PBEsol run on Si: the Si(001) surface with 3 Si added, structure 8a8bb6 finished: energy difference ΔE with respect to the starting configuration = 0.21 eV